compound; symmetry; experiment; theory; result
PbYbCuSe3; Cmcm; -; DFT-r2SCAN; "electrons per atom (filled shells, Cu 3d) 9.7; band centre from the Fermi level (filled shells, Cu 3d) -2.09 eV; electrons per atom (filled shells, Se 4p) 4.6; band centre from the Fermi level (filled shells, Se 4p) -2.55 eV"
CsRb2I2Br; I4/mmm; -; r2SCAN+rVV10; "electrons per atom (filled shells, Br 4p) 5.8; band centre from the valence band top (filled shells, Br 4p) -0.83 eV"
Rb3VS4; Pnma; -; r2SCAN+rVV10; bulk modulus 21 GPa
Sn2SiS4; P21/m; -; r2SCAN+rVV10; "hole mass (at 15° from the normal to the ab plane) 0.46 m_e; hole mass (at 15° from a) 0.51 m_e; hole mass (along b) 1.1 m_e"
Cs2SnI4Br2; C2/m; -; r2SCAN+rVV10; "electron density of states mass 0.29 m_e; effective density of conduction states at 300 K 3.8e+18 per cm³; distance to the next conduction band 3.93 eV; hole mass 0.94 m_e; hole density of states mass 1.8 m_e; effective density of valence states at 300 K 6.3e+19 per cm³"
BaY4S6; Cmcm; -; DFT-r2SCAN; "plasma frequency 2.65 eV; rms Fermi velocity 4.57 ×10⁵ m/s; resistivity times mean free path 34.0 ×10⁻¹⁶ Ω m²; lowest plasma frequency 0.87 eV; highest plasma frequency 3.27 eV; resistivity times mean free path along best axis 23.7 ×10⁻¹⁶ Ω m²"
Tb2CoGe2; C2/m; -; DFT-r2SCAN; elastic constant (C46) 7.8 GPa
Ti2FeNiIr2Al2; P-4m2; -; DFT-r2SCAN; "field gradient Vzz (Ni) 0.07 ×10²¹ V/m²; field gradient's asymmetry (Ni) 0.00; quadrupole coupling size (Ni) 0.263 MHz; highest NQR line (Ni) 0.131 MHz; field gradient Vzz (Al) 0.32 ×10²¹ V/m²; field gradient's asymmetry (Al) 0.88"
PdPtS2; Pmna; -; DFT-r2SCAN; "electrons per atom (filled shells, Pd 4d) 8.9; band centre from the valence band top (filled shells, Pd 4d) -2.74 eV; electrons per atom (filled shells, Pt 5d) 8.7; band centre from the valence band top (filled shells, Pt 5d) -2.78 eV; electrons per atom (filled shells, S 3p) 4.4; band centre from the valence band top (filled shells, S 3p) -4.27 eV"
Ir6Zn5Ge; Cmmm; -; DFT-r2SCAN; "field gradient Vzz (Ge) -1.07 ×10²¹ V/m²; field gradient's asymmetry (Ge) 0.74; quadrupole coupling size (Ge) 5.07 MHz; highest NQR line (Ge) 0.807 MHz"
SrCaZnAsP; Cmc21; -; DFT-r2SCAN; "shear modulus 35.1 GPa; Young's modulus 86.2 GPa; Poisson ratio 0.23; density 4.13 g/cm³; hydrostatic bulk modulus 50.6 GPa; universal anisotropy index 0.44"
NaTaSiO5; C2/c; -; DFT-r2SCAN; formation energy -2.96 eV/atom
C-type Y2O3; -; bulk modulus = 143 GPa; DFT-r2SCAN; bulk modulus 149 GPa
C16H16O2S; P-1; -; r2SCAN+rVV10; "nearest neighbours (H–O) 1.01 Å; nearest neighbours (C–H) 1.08 Å; nearest neighbours (C–O) 1.24 Å; nearest neighbours (C–C) 1.38 Å; nearest neighbours (C–S) 1.76 Å"
MnPd4Ag; Pmmm; -; DFT-r2SCAN; "states at the Fermi level per eV per atom of its element (Mn 3d) 0.099; states at the Fermi level per eV per atom of its element (Pd 4d) 0.41; states at the Fermi level per eV per atom of its element (Ag 4d) 0.053"
PtSe2O5; C2/c; -; r2SCAN+rVV10; "elastic constant (C44) 27.3 GPa; elastic constant (C55) 9.8 GPa; elastic constant (C66) 21.1 GPa; elastic constant (C15) 7.2 GPa; elastic constant (C25) -12.3 GPa; elastic constant (C35) -2.9 GPa"
C12H10CuIN6; P-1; -; r2SCAN+rVV10; "electrons per atom (filled shells, Cu 3d) 9.8; band centre from the valence band top (filled shells, Cu 3d) -1.03 eV; electrons per atom (filled shells, C 2p) 2.5; band centre from the valence band top (filled shells, C 2p) -6.29 eV; electrons per atom (filled shells, N 2p) 3.3; band centre from the valence band top (filled shells, N 2p) -5.97 eV"
C13H16N4O7; P-1; -; r2SCAN+rVV10; "mean Bader basin volume (C) 8.0 Å³; mean Bader basin volume (H) 4.7 Å³; mean Bader basin volume (O) 16.4 Å³; mean Bader basin volume (N) 14.4 Å³"
Ca2Sc3S6; C2/m; -; DFT-r2SCAN; "elastic constant (C44) 50.3 GPa; elastic constant (C55) 50.6 GPa; elastic constant (C66) 47.0 GPa; elastic constant (C15) -14.0 GPa; elastic constant (C25) 13.7 GPa; elastic constant (C35) 0.1 GPa"
CuScTe2; R3m; -; r2SCAN+rVV10 shifted to the HSE06 gap; "computed onset above band gap 0.83 eV; onset of direct absorption at 10 per μm 1.69 eV; direct absorption at 589 nm 24 per μm; efficiency of an ideal solar cell 0.5 μm thick by direct absorption 10.5 %"
LaScGe2; Pnma; -; DFT-r2SCAN; "colour CIELAB (L*) 71; colour CIELAB (a*) 1; colour CIELAB (b*) -3; colour CIELAB (C*) 3"
ThCuPO; P4/nmm; -; DFT-r2SCAN; "mean Bader basin volume (Th) 18.4 Å³; mean Bader basin volume (Cu) 12.2 Å³; mean Bader basin volume (P) 20.7 Å³; mean Bader basin volume (O) 11.6 Å³"
RbTlBiBr6; P312; -; r2SCAN+rVV10; sizes of spin moments (with spin-orbit coupling, Tl) 0.27 μB
SrMg5P4; P-3m1; -; DFT-r2SCAN; mean electron effective mass 0.48 m_e